Simulation summary

Q: What does optB86b-vdW on r2SCAN geometries give for Y solute in MoSi<sub>2</sub> (I4/mmm) (rich limits set by the pure elements or spontaneous vacancies, ignoring other compounds) (remark: the same calculation in r2SCAN missed its lab check; may not be converged with the cell's size; this route is in doubt)?
A: The equilibrium E<sub>a</sub> for Mo-vacancy-assisted diffusion from the ground-state site, Mo-rich is 9.86 eV and the equilibrium activation energy for diffusion by the Mo vacancy mechanism, relative to its most stable site (Si-rich limit) is 7.39 eV.

Q: What does harmonic transition-state theory on RPBE//rev-vdW-DF2 give for the reaction AlH2(dmap)* → AlH2* + dmap* on Ni(111) (dmap: 1-dimethylamino-2-propoxide) (remark: only an estimate, as no saddle converged; a reactant or product has no intact minimum; further bonds break past the saddle)?
A: The log10 k<sub>fwd</sub> (s⁻¹) at 200 °C is -8.5, the log10 k<sub>fwd</sub> (s⁻¹) at 300 °C is -4.8, the log10 k<sub>fwd</sub> (s⁻¹) at 400 °C is -2.2 and the base-10 logarithm of the reactive sticking coefficient at 300 °C is -16.6.